Simulation summary

DFT-r2SCAN run on cubic aluminum arsenide, Zn on the Al site, ground-state structure at each charge state q (remark: not checked against measurements) finished: isotropic elastic dipole in charge state -1 with the Fermi level at the VBM (positive for lattice expansion) = 0.0 eV
DFT-PBEsol run on ZnTe in F-43m, interstitial O, in the lowest form on its migration path (remark: not checked against measurements) finished: isotropic elastic dipole in charge state -2 with the Fermi level at the VBM (positive for lattice expansion) = 1.7 eV